W3Mo [P4/nmm], (100) surface, 7.9 Å film
functional: DFT (r2SCAN)
remark: doubtful: the cells may differ in a second way, such as a distortion that only some of them made, so their differences needn't come from the stated change
surface energy per unit area: 4.18 J m-2

AgZn<sub>2</sub>AlSe<sub>4</sub> [I-42m]
functional: r2SCAN+SOC
remark: doubtful: it includes the strain energy of another functional's geometry
enthalpy of formation: -0.78 eV per atom